Simulation summary

scattering in proportion to the density of states in r2SCAN predicts that β-Li₃N [P6₃/mmc] (temperature: 300, doping: 21) has a Seebeck coefficient at room temperature and a hole concentration of 10²¹ cm⁻³ with a scattering rate proportional to the density of states of 68 μV/K.